Computed values

rev-vdW-DF2 run on *RhO₂ → *RhO + *O over Rh(111) (remark: this method puts whole depositions too far uphill) finished: reaction energy with each species adsorbed separately = 0.13 eV
optB88-vdW//rev-vdW-DF2 run on *CH₃CCCCH₂ → *CH₃CCCCH + *H over Mo(110) (remark: not checked against measurements) finished: reaction energy with each species adsorbed separately = -0.63 eV
RPBE//rev-vdW-DF2 run on the reaction cyclo[CH(SiH2)CHCHCHCH]* → cyclo[CH(SiH)CHCHCHCH]* + H* on Si-terminated NbSi2(10-12) (remark: not checked against measurements) finished: reaction energy with each species adsorbed separately = -0.10 eV
rev-vdW-DF2 run on the reaction C2H4* → 2 CH2* on Ir(211) (remark: not checked against measurements) finished: reaction energy with each species adsorbed separately = -0.19 eV